Computed values

The (1 0 0) face of ordered Sr₀.₂₅Ca₀.₇₅O (#221) was studied in r²SCAN, where its surface energy equals 0.68 J m⁻².
The (1 0 1) face of chalcopyrite cadmium silicon phosphide was studied in r2SCAN+rVV10 (remark: perhaps lowered by a distortion), where its surface energy equals 1.11 J m⁻².
The (1 1 0) face of Zr₄NbTe₄ (#87) was studied in r2SCAN+rVV10, where its surface energy equals 0.60 J m⁻².
Within r2SCAN+rVV10, the (1 1 1) face of Li₅Hf₃Se₈ (#212) is found to have a surface energy of 0.75 J m⁻².
The (10-11) face of V₂Ru₃In (#164) was studied in r²SCAN, where its surface energy equals 1.98 J m⁻².
The (1 0 1) face of Cs₂AgF₆ (#139) was studied in r²SCAN, where its surface energy equals 0.11 J m⁻².
The (001) surface of V4Mn3Os (Pmmm) was studied in r²SCAN, where its surface energy equals 2.49 J m⁻².
The (3 1 1) face of half-Heusler MnPtSn was studied in r²SCAN, where its surface energy equals 1.29 J m⁻².
Within r²SCAN, the (20-1) surface of Ca3N2 (C2/m) is found to have a surface energy of 0.55 J m⁻².
Within r²SCAN, the (1 1 1) face of Rh (rhodium) (#225) is found to have a surface energy of 2.27 J m⁻².
The (3 2 1) face of Ti₂Si (#140) was studied in r²SCAN, where its surface energy equals 2.52 J m⁻².
The (0 1 0) face of CrVO4-type indium vanadate was studied in r²SCAN, where its surface energy equals 0.87 J m⁻².
The (1 1 2) face of GdPdZn (#62) was studied in r²SCAN, where its surface energy equals 1.23 J m⁻².
Within r²SCAN, the (211) surface of Ta4Fe4Si7 (I4/mmm) is found to have a surface energy of 2.32 J m⁻².
Within r²SCAN, the (0 1 0) face of HfTiZnN (#63) is found to have a surface energy of 1.65 J m⁻².
Within r²SCAN, the (1 0 5) face of Li₂Sr₃Sc₂O₅S₂ (#139) is found to have a surface energy of 0.88 J m⁻².
The (01-12) surface of LuBi(BO3)2 (R-3) was studied in r²SCAN, where its surface energy equals 0.83 J m⁻².
The (0 1 1) face of Be(OH)₂ (beryllium hydroxide) (#19) was studied in r2SCAN+rVV10, where its surface energy equals 0.75 J m⁻².
Within r²SCAN, the (001) surface of SrNi2GeAs (I4mm) (no spin) is found to have a surface energy of 1.01 J m⁻².
The (0 0 1) face of CuHgTe₂ (#122) was studied in r2SCAN+rVV10, where its surface energy equals 0.47 J m⁻².
Within r²SCAN, the (110) surface of brownmillerite Sr2In2O5 (Ima2) is found to have a surface energy of 1.26 J m⁻².
Within r2SCAN+rVV10, the (111) surface of SrY2Te4 (P2/m) is found to have a surface energy of 0.44 J m⁻².
The (102) surface of Pd4InSi (Pnma) was studied in r²SCAN, where its surface energy equals 1.40 J m⁻².
Within r²SCAN, the (02-21) face of Ho₂Fe₃Al (#166) is found to have a surface energy of 1.59 J m⁻².
The (11-29) face of ScI₃ (scandium iodide) (#148) was studied in r2SCAN+rVV10, where its surface energy equals 0.25 J m⁻².
Within r²SCAN, the (2 1 0) face of FeBeB (#62) is found to have a surface energy of 2.43 J m⁻².
Within r2SCAN+rVV10, the (1 1 0) face of Tl₈S₃I₂ (#12) is found to have a surface energy of 0.23 J m⁻².
Within r²SCAN, the (2 3 1) face of Nb₅Cu₄Si₄ (#87) is found to have a surface energy of 2.23 J m⁻².
The (1 0 3) face of BaBe₂N₂ (#140) was studied in r²SCAN, where its surface energy equals 0.96 J m⁻².
The (0 1 1) face of BiTa₂O₆F (#74) was studied in r²SCAN, where its surface energy equals 0.68 J m⁻².
The (311) surface of C15 LaOs2 (Fd-3m) was studied in r²SCAN, where its surface energy equals 1.57 J m⁻².
Within r²SCAN, the (2 2 -1) face of Ag₂Au₂In (#15) is found to have a surface energy of 0.84 J m⁻².